Calculated properties

crystal  space group  case  theory  remark  surface energy per unit area [J/m²]
As1 B6 N3 P2(101̄0) surface  P31m, No. 157  8.7 Å thick  PET-OMAD-S (machine-learned potential)  -  0.00
Co1 Hf1 W1(110) surface  Fmmm, No. 69  4.3 Å thick  BLYP  doubtful: it includes the strain energy of another functional's geometry  1.91
double perovskite Ba₂YTaO₆(110) surface  Fm3̄m, No. 225  9.0 Å thick  GGA-PBE  -  1.27
In2GaAsSb2  Imm2  (010) surface, 13.5 Å film  PBE+D3  -  0.53
Ta2WMo3  Amm2  (010) surface, 9.2 Å film  GGA-PBE  -  2.71
Li2 O6 Sb1 Ta1(112̄0) surface  R3̄, No. 148  7.8 Å thick  MACE-MPA-0 (machine-learned potential)  -  1.17
Ta1 Te4(100) surface  P4/mcc, No. 124  13.2 Å thick  GGA-PBEsol  doubtful: it includes the strain energy of another functional's geometry  0.18
Ge1 Mo1 Si1(001) surface  Cmcm, No. 63  4.6 Å thick  GGA-PBE  -  1.80
δ-TiH₂(110) surface  -  6.2 Å thick  r²SCAN  doubtful: it includes the strain energy of another functional's geometry  1.77
Al1 Cu1 Ni1(112̄0) surface  P3m1, No. 156  4.0 Å thick  GGA-PBEsol  -  1.93
Al5P3As2  R3m  (11-20) surface, 5.9 Å film  PET-OMAD-S+D3(BJ) (machine-learned potential)  -  1.22
TiCoNi2Al2  Amm2  (010) surface, 4.1 Å film  EAM (force field)  -  1.32
Ag2 Al3 Co2(010) surface  Cm, No. 8  4.3 Å thick  SevenNet-l3i5 (machine-learned potential)  -  1.57
O4 Ru1 Ti1(110) surface  I4₁md, No. 109  9.3 Å thick  MACE-MPA-0 (machine-learned potential)  -  0.92
Fe1 Ni2 Zn1(110) surface  Pmmm, No. 47  6.1 Å thick  GGA-PBE  doubtful: it includes the strain energy of another functional's geometry  2.04
C1 Ge1 Si1 Sn1(112̄0) surface  P3m1, No. 156  5.6 Å thick  PBE+D3(BJ)  doubtful: it includes the strain energy of another functional's geometry  1.20
Co1 Fe1 Ni1(010) surface  Imm2, No. 44  5.3 Å thick  MEAM (force field)  -  2.23
rock-salt CsBr(001) surface  -  14.4 Å thick  DFT-LDA  -  0.15
ilmenite ZnSnO₃(101̄1) surface  -  8.8 Å thick  rigid-ion Morse (force field)  -  2.50
B2 RuAl(110) surface  -  8.5 Å thick  PET-OMat-S (machine-learned potential)  -  2.10
Au1 Cu1 Sn1(001) surface  I4/mmm, No. 139  12.8 Å thick  r²SCAN  doubtful: it includes the strain energy of another functional's geometry  0.72
Hf1 O3 Pd1(112̄0) surface  R3̄, No. 148  5.5 Å thick  r²SCAN  doubtful: it includes the strain energy of another functional's geometry  0.32
SrMg2N2  P-3m1  (11-20) surface, 7.3 Å film  PBE+D3(BJ)  doubtful: it includes the strain energy of another functional's geometry  1.81
β-Y₂Si₂O₇(110) surface  -  16.3 Å thick  GGA-PBE  -  0.91
Ag1 Al2 Cu1(110) surface  P4mm, No. 99  7.9 Å thick  PET-OMat-S (machine-learned potential)  -  1.00
orthorhombic PdGe(001) surface  -  9.3 Å thick  SevenNet-0 (machine-learned potential)  -  0.77
KNaH2  P4/mmm  (110) surface, 10.3 Å film  DFT-LDA  -  0.16
TiMoN2  P-6m2  (11-20) surface, 7.0 Å film  r²SCAN  doubtful: it includes the strain energy of another functional's geometry  1.46
FeCo  Cmmm  (010) surface, 16.2 Å film  EAM (force field)  -  1.77
Hf1 N4 Ti3(010) surface  C2/m, No. 12  7.6 Å thick  GGA-PBEsol  -  3.03
Cu1 Ru1 Ti1 W1(110) surface  P4mm, No. 99  6.6 Å thick  AM05  doubtful: it includes the strain energy of another functional's geometry  2.68
orthorhombic ZnSb  Pbca  (001) surface, 12.3 Å film  DFT-LDA  -  0.45